Crystal; Case; Method; Remark; Result
amorphous SiO₂ with 4.1 OH/nm²; inhibitor layer of isopropanol (bound by iPrOH → C3H7O* + H*, opening a bond of the surface), in-plane cell area 1.45 nm²; HSE06-D3(BJ)//r2SCAN+rVV10; "r2SCAN+rVV10 missed its lab check on layers' densities and losses; one patch of a glass that a learned potential made; sensitive to the site; the slab has a lower form; this layer may not form"; incremental reaction energy per molecule from 0 to 0.7 molecules per nm² -1.41 eV
amorphous Al₂O₃ with 7.2 OH/nm²; inhibitor layer of benzenethiol (bound by PhSH + OH* → C6H5S* + H2O), in-plane cell area 1.11 nm²; HSE06-D3(BJ)//r2SCAN+rVV10; "r2SCAN+rVV10 missed its lab check on layers' densities and losses; one patch of a glass that a learned potential made; the full layer is unfavourable at 200 °C and 100 Pa; the slab has a lower form"; "incremental reaction energy per molecule from 1.8 to 2.7 molecules per nm² 0.01 eV; incremental reaction energy per molecule from 2.7 to 3.6 molecules per nm² 0.06 eV"
bare Mo(110) substrate; ordered monolayer of the phosphonic acid C12H24F3O3P (R-PO(OH)2 → RPO3H* + ½ H2, R = 12,12,12-trifluorododecyl); optB88-vdW on rev-vdW-DF2 geometries; "not checked against measurements; a small difference, which magnifies errors"; "reaction energy per additional molecule as coverage goes from 3.58 to 4.09 nm⁻² (negative if favourable) -4.4 eV; reaction energy per additional molecule as coverage goes from 4.09 to 4.77 nm⁻² (negative if favourable) -5.0 eV"
bare m-HfO₂(1̄11) surface; ordered monolayer of the amine C6H7N (R-NH2 → RNH2*, R = phenyl); rev-vdW-DF2; "not checked against measurements; a small difference, which magnifies errors; at one density or more, protons moved, so the layer isn't quite the equation's product"; reaction energy per additional molecule as coverage goes from 2.29 to 4.58 nm⁻² (negative if favourable) -0.8 eV